{"formula": "ordered TlI0.25Cl0.75", "sg": "Cmmm, #65", "xc": "r2SCAN+rVV10", "conduction-band effective mass along b [m_0]": 0.35, "conduction-band effective mass along a [m_0]": 0.38, "conduction-band effective mass along c [m_0]": 0.38}
{"formula": "FeGe2F6", "sg": "C2/c, #15", "xc": "r2SCAN+U+rVV10", "conduction-band effective mass along c [m_0]": 0.16, "conduction-band effective mass along b [m_0]": 1.1, "effective mass of electrons normal to the (100) plane [m_0]": 10}
{"formula": "NbO2F", "sg": "P-1, #2", "xc": "r²SCAN", "electron effective mass at 24° from [1−10] [m_0]": 0.53, "electron effective mass at 19° from [011] [m_0]": 1.1, "electron effective mass at 20° from [11−1] [m_0]": 44}
{"formula": "NaLa2SbO6", "sg": "R-3, #148", "xc": "r²SCAN", "in-plane (ab) electron effective mass [m_0]": 1.2, "conduction-band effective mass along c [m_0]": 0.69}